{"compound": "Ti in place of one Si atom in the top plane of the Si-terminated C54-TiSi2(111) surface", "system": "axes a < b < c, Ti relaxes off the site", "method": "r²SCAN+rVV10 on rescaled rev-vdW-DF2 geometries", "remark": "the same calculation in rev-vdW-DF2 missed its lab check on pure metals; the clean surface is partly reconstructed", "substitution energy E_sub (Ti on the Si site, elemental solid reference states) [eV]": 0.94, "energy of segregation from the corresponding site 4.4 Å deep to this site (negative if favorable) [eV]": 0.18}
{"compound": "S at the (10-11)[1-210] symmetric tilt grain boundary in hcp Ru", "system": "one solute atom per 0.66 nm²", "method": "r2SCAN meta-GGA", "remark": "not checked against measurements", "segregation energy to the free surface, referenced to a substitutional solute in bulk Ru, without solute migration to another surface site after cleavage (negative favours segregation) [eV]": -3.79}
{"compound": "4H-silicon carbide", "system": "Cu_{Si}, 4H crystal at 300 K, h site of the Si sublattice, uncharged defects, spin 2S = 3, n_def = 1×10²⁰ cm⁻³, RTA solution", "method": "PBEsol (partly with r²SCAN force constants) + T-matrix and Boltzmann transport", "remark": "the same calculation in r2SCAN missed its lab check; leaves out scattering by the defect's spin or reorientation; from a small supercell, whose images affect the defect strongly", "phonon frequency at 50% cumulative lattice thermal conductivity [THz]": 2.6, "phonon mean free path Λ corresponding to a normalized cumulative thermal conductivity of 50% [nm]": 1300}
{"compound": "gaseous Si(NH2)(OMe)2", "system": "name: amidodimethoxosilicon", "method": "ωB97M-V//ωB97X-D3(BJ)", "remark": "not checked against measurements", "vertical ionization energy [eV]": 7.45, "IP_ad [eV]": 5.69, "vertical electron affinity (VEA) [eV]": 0.45, "adiabatic electron affinity (AEA) [eV]": 1.32, "VDE of the anion [eV]": 2.16}